Computed values

With MACE-MPA-0 (machine-learned potential), we obtain for a neutral missing S atom ($\mathrm{v_{S}}$) (site 2 of 4) in NbW$_{2}$MoS$_{8}$ [Imm2, No. 44] (relative to the pure elements, supercell of 24 atoms) (remark: doubtful: it includes the strain energy of another functional's geometry) a defect formation enthalpy ΔH$_{f}$ of 2.3 eV.
Calculations on a neutral missing Mo atom ($\mathrm{v_{Mo}}$) in ordered W$_{0.75}$Mo$_{0.25}$C [P$\bar{6}$m2, No. 187] (relative to the pure elements, supercell of 32 atoms) with rev-vdW-DF2 (remark: doubtful: it includes the strain energy of another functional's geometry) yield a defect formation enthalpy ΔH$_{f}$ of 6.2 eV.
With GGA-PBEsol, we obtain for a neutral missing H atom ($\mathrm{v_{H}}$) (5-fold site) in gamma-GdH$_{3}$ (Gd-rich environment, 24 atoms per supercell) a defect formation enthalpy ΔH$_{f}$ of 0.0 eV.
With MACE-MPA-0 (machine-learned potential), we obtain for a neutral O interstitial in La3Ru2Zn9 [C2/m] (28-atom cell, from the pure elements) a defect formation enthalpy ΔH$_{f}$ of -3.6 eV.
Calculations on a neutral missing Se atom ($\mathrm{v_{Se}}$) (next to 2 Al and 1 As) in AlAsSe$_{3}$ [C2/m, No. 12] (relative to the pure elements, supercell of 30 atoms) with SevenNet-0+D3(BJ) (machine-learned potential) yield a defect formation enthalpy ΔH$_{f}$ of 1.4 eV.
Calculations on a neutral missing Au atom ($\mathrm{v_{Au}}$) (4-fold site) in Ca$_{2}$Au$_{3}$InAl$_{4}$ [P$\bar{4}$m2, No. 115] (relative to the pure elements, supercell of 30 atoms) with r²SCAN+SOC (remark: doubtful: it includes the strain energy of another functional's geometry) yield a defect formation enthalpy ΔH$_{f}$ of 1.9 eV.
Calculations on a neutral missing Zn atom ($\mathrm{v_{Zn}}$) in CrCo$_{2}$Zn$_{2}$ [I4/mmm, No. 139] (relative to the pure elements, supercell of 25 atoms) with SevenNet-l3i5 (machine-learned potential) yield a defect formation enthalpy ΔH$_{f}$ of 0.6 eV.
With AM05, we obtain for a neutral missing Pd atom ($\mathrm{v_{Pd}}$) (4-fold site) in Ba$_{2}$Pd$_{3}$AgIn$_{4}$ [C222, No. 21] (relative to the pure elements, supercell of 30 atoms) (remark: doubtful: it includes the strain energy of another functional's geometry) a defect formation enthalpy ΔH$_{f}$ of 1.1 eV.
Calculations on a neutral missing Sb atom ($\mathrm{v_{Sb}}$) (site 1 of 5) in In$_{6}$AsSb$_{5}$ [P4mm, No. 99] (relative to the pure elements, supercell of 24 atoms) with rMS-RPBEl (remark: doubtful: it includes the strain energy of another functional's geometry) yield a defect formation enthalpy ΔH$_{f}$ of 0.6 eV.
With PET-MAD-S 1.6 (machine-learned potential), we obtain for a neutral In-on-Y antisite defect ($\mathrm{In_{Y}}$) in YCuIn$_{5}$ [P4/mmm, No. 123] (relative to the pure elements, supercell of 28 atoms) a defect formation enthalpy ΔH$_{f}$ of 2.4 eV.
Calculations on a neutral Li vacancy (8-fold site) in Li9NS3 [Pm-3m] (52-atom cell, from the pure elements) with GGA-PBEsol yield a defect formation enthalpy ΔH$_{f}$ of 1.8 eV.
With HSE, we obtain for a neutral Y vacancy in YNi4In [F-43m] (24-atom cell, from the pure elements) (remark: doubtful: it includes the strain energy of another functional's geometry) a defect formation enthalpy ΔH$_{f}$ of 3.0 eV.
With PET-OMat-S (machine-learned potential), we obtain for a neutral Ar interstitial in BaHf4S8 [R-3m] (26-atom cell, from the pure elements) a defect formation enthalpy ΔH$_{f}$ of 0.6 eV.
With rVV10, we obtain for a neutral Te vacancy (next to 2 Ti and 1 Zr) in ZrTiTe4 [P2/m] (24-atom cell, from the pure elements) a defect formation enthalpy ΔH$_{f}$ of 1.9 eV.
With rVV10, we obtain for a neutral missing Mo atom ($\mathrm{v_{Mo}}$) (site 1 of 3) in WMo$_{3}$S$_{2}$Te$_{6}$ [Pm, No. 6] (relative to the pure elements, supercell of 24 atoms) a defect formation enthalpy ΔH$_{f}$ of 1.9 eV.
With GGA-PBEsol, we obtain for a neutral Nb-on-Ni antisite in NbNi2Si2 [I4/mmm] (25-atom cell, from the pure elements) a defect formation enthalpy ΔH$_{f}$ of 2.6 eV.
Calculations on a neutral Al-on-Mo antisite defect ($\mathrm{Al_{Mo}}$) in Mo$_{2}$Zn$_{9}$Al$_{3}$ [P$\bar{3}$m1, No. 164] (relative to the pure elements, supercell of 42 atoms) with vdW-DF-cx (remark: doubtful: it includes the strain energy of another functional's geometry) yield a defect formation enthalpy ΔH$_{f}$ of 2.1 eV.
With DFT-LDA, we obtain for a neutral missing S atom ($\mathrm{v_{S}}$) (next to 4 In) in MnSnIn$_{4}$S$_{8}$ [R3m, No. 160] (relative to the pure elements, supercell of 28 atoms) (remark: not the ground state; doubtful: it includes the strain energy of another functional's geometry) a defect formation enthalpy ΔH$_{f}$ of 1.7 eV.
With PET-MAD-S 1.6 (machine-learned potential), we obtain for a neutral Mo-on-Ti antisite in HfTiMo2N2 [Pm] (24-atom cell, from the pure elements) a defect formation enthalpy ΔH$_{f}$ of 2.0 eV.
With r²SCAN, we obtain for a neutral missing K atom ($\mathrm{v_{K}}$) in KAuSe$_{2}$ [P4/mbm, No. 127] (relative to the pure elements, supercell of 32 atoms) a defect formation enthalpy ΔH$_{f}$ of 3.4 eV.
Calculations on a neutral missing In atom ($\mathrm{v_{In}}$) (next to 1 In, 2 S and 1 Se) in a sheet of ordered InSe$_{0.5}$S$_{0.5}$ (relative to the pure elements, supercell of 32 atoms) with r²SCAN+D3(BJ)-ATM yield a defect formation enthalpy ΔH$_{f}$ of 3.1 eV.
With HSE06+D3(BJ), we obtain for a neutral missing S atom ($\mathrm{v_{S}}$) (site 7 of 8) in Hf$_{2}$TaSnS$_{8}$ [P3m1, No. 156] (relative to the pure elements, supercell of 48 atoms) (remark: doubtful: it includes the strain energy of another functional's geometry) a defect formation enthalpy ΔH$_{f}$ of 4.8 eV.
Calculations on neutral C at an interstitial site ($\mathrm{C_{i}}$) in Hf$_{2}$InN [P6$_{3}$/mmc, No. 194] (relative to the pure elements, supercell of 32 atoms) with HSE (remark: doubtful: it includes the strain energy of another functional's geometry) yield a defect formation enthalpy ΔH$_{f}$ of 1.7 eV.
With r²SCAN, we obtain for a neutral Al-on-Ga antisite defect ($\mathrm{Al_{Ga}}$) in InGa$_{6}$AlN$_{8}$ [F$\bar{4}$3m, No. 216] (relative to the pure elements, supercell of 32 atoms) a defect formation enthalpy ΔH$_{f}$ of -2.0 eV.
With DFT-LDA, we obtain for a neutral missing I atom ($\mathrm{v_{I}}$) (next to 2 Ca and 1 Cd) in Ca$_{2}$CdI$_{6}$ [C2/m, No. 12] (relative to the pure elements, supercell of 27 atoms) (remark: doubtful: it includes the strain energy of another functional's geometry) a defect formation enthalpy ΔH$_{f}$ of 3.3 eV.
Calculations on a neutral missing Mo atom ($\mathrm{v_{Mo}}$) (next to 2 Ta and 6 W) in TaW$_{5}$Mo$_{6}$ [Immm, No. 71] (relative to the pure elements, supercell of 24 atoms) with PET-MAD-S 1.6 (machine-learned potential) yield a defect formation enthalpy ΔH$_{f}$ of 3.3 eV.
Calculations on a neutral Y-on-Bi antisite defect ($\mathrm{Y_{Bi}}$) in YGeBi [Cmcm, No. 63] (relative to the pure elements, supercell of 30 atoms) with GGA-PBEsol (remark: doubtful) yield a defect formation enthalpy ΔH$_{f}$ of 0.0 eV.
Calculations on a neutral missing In atom ($\mathrm{v_{In}}$) in ZnInNO [Pmc2$_{1}$, No. 26] (relative to the pure elements, supercell of 32 atoms) with MACE-MPA-0 (machine-learned potential) yield a defect formation enthalpy ΔH$_{f}$ of 4.5 eV.
With GGA-PBEsol, we obtain for a neutral In vacancy (site 4 of 5) in In5Al3PSb7 [Pm] (32-atom cell, from the pure elements) (remark: doubtful) a defect formation enthalpy ΔH$_{f}$ of 2.4 eV.
With r²SCAN, we obtain for a neutral Tl-on-Co antisite in TlCoCl3 [P63/mmc] (30-atom cell, from the pure elements) a defect formation enthalpy ΔH$_{f}$ of 1.2 eV.
Calculations on neutral C at an interstitial site ($\mathrm{C_{i}}$) in Y$_{3}$Co$_{2}$Al$_{9}$ [Immm, No. 71] (relative to the pure elements, supercell of 28 atoms) with r²SCAN yield a defect formation enthalpy ΔH$_{f}$ of 0.1 eV.
With GGA-PBEsol, we obtain for a neutral P-on-Co antisite defect ($\mathrm{P_{Co}}$) in RhCoP [P4/nmm, No. 129] (relative to the pure elements, supercell of 24 atoms) a defect formation enthalpy ΔH$_{f}$ of 2.4 eV.